[r2SCAN + spin-orbit coupling] Hf₃Co₈Ni [R3m, No. 160]: Ni orbital moment for magnetization along the c axis = 0.029 μB, m_orb(Ni) for M ∥ a = 0.037 μB
[r2SCAN + spin-orbit coupling] phosphosiderite (FePO₄·2H₂O): Fe orbital magnetic moment (spin quantization axis along [1 0 −0.06]) = 0.014 μB, Fe orbital magnetic moment (spin quantization axis along [1 0 0.93]) = 0.013 μB
[r2SCAN + spin-orbit coupling] BaMnF₆ [R3̄, No. 148]: m_orb(Mn) for M ∥ a = -0.016 μB
[r2SCAN + spin-orbit coupling] ScMnFe₂C [P4/mmm, No. 123]: Sc orbital moment for magnetization along the c axis = -0.007 μB, Mn orbital moment for magnetization along the c axis = 0.004 μB, Fe orbital moment for magnetization along the c axis = 0.048 μB, m_orb(Sc) for M ∥ a = -0.008 μB, m_orb(Mn) for M ∥ a = 0.010 μB, m_orb(Fe) for M ∥ a = 0.050 μB
[r2SCAN + spin-orbit coupling] CoFeS₄ [P2/m, No. 10]: Co orbital magnetic moment (spin quantization axis along [0.85 0 1]) = 0.046 μB, Fe orbital magnetic moment (spin quantization axis along [0.85 0 1]) = 0.002 μB, Co orbital magnetic moment (spin quantization axis along [1 0 −0.57]) = 0.030 μB, Fe orbital magnetic moment (spin quantization axis along [1 0 −0.57]) = 0.009 μB
[r2SCAN + spin-orbit coupling] NiRu₂Ir₉ [P4/mmm, No. 123]: Ni orbital moment for magnetization along the c axis = 0.019 μB, Ru orbital moment for magnetization along the c axis = -0.002 μB, m_orb(Ni) for M ∥ a = 0.013 μB, m_orb(Ru) for M ∥ a = 0.001 μB
[r2SCAN + spin-orbit coupling] Ni₂RuRh₃ [Fddd, No. 70]: Ru orbital moment for magnetization along the c axis = 0.011 μB, orbital moment μL of Ni for b-axis magnetisation = 0.049 μB, orbital moment μL of Ru for b-axis magnetisation = 0.007 μB
[r2SCAN + spin-orbit coupling] HfTi2MnCo8 [R3m]: Mn orbital moment for magnetization along the c axis = 0.012 μB, m_orb(Hf) for M ∥ a = -0.025 μB, m_orb(Mn) for M ∥ a = 0.014 μB